DFT results

Q: What does HISS give for the MnFe2Ni (11-20) surface in R-3m, no. 166 (3.6 Å thick film) (remark: doubtful)?
A: The WF is 3.69 eV.

Q: What does DFT-r2SCAN give for the HfGa2 (100) surface in Cmmm, no. 65 (7.9 Å thick film)?
A: The WF is 4.31 eV.

Q: What does HSE12 give for the SnGeTe3 (010) surface in Ima2, no. 46 (6.3 Å thick film)?
A: The WF is 5.13 eV.

Q: What does r2SCAN+D3(BJ) give for a two-dimensional structure of TaMoS2Se2 in Pmc21, no. 26 (4 layers thick) (remark: doubtful)?
A: The WF is 5.89 eV.

Task: estimate the DFT-HSE06 result for a (010) film of TiRu3Al2 (about 13 Å thick ({110} on the underlying cubic axes), with Ge for the outermost Al) (remark: doubtful).
Answer: WF 4.61 eV

Task: estimate the DFT-PBEsol result for the Mg4Ag5Sn (110) surface in P4/mmm, no. 123 (9.6 Å thick film).
Answer: WF 4.13 eV

Task: estimate the DFT-r2SCAN result for the (10-10) surface of Pt2PdTe6 in P-31m (12.1 Å film).
Answer: WF 4.91 eV

Task: estimate the DFT-HSE06 result for the (010) surface of Ca2AlSi in Amm2 (15.5 Å film).
Answer: WF 3.39 eV

Q: What does HSEsol+SOC give for the (110) surface of BaIrIn2 in Cmcm (12.3 Å film)?
A: The WF is 3.96 eV.

Task: estimate the DFT (LDA) result for the Ag4ZnIn2 (001) surface in C2/m, no. 12 (14.6 Å thick film).
Answer: WF 4.30 eV

Q: What does HISS give for the HfZr3CN3 (110) surface in P4mm, no. 99 (9.1 Å thick film)?
A: The WF is 2.10 eV.

Q: What does r2SCAN+SOC give for the La8Al2Ge (010) surface in C2/m, no. 12 (7.8 Å thick film)?
A: The WF is 3.12 eV.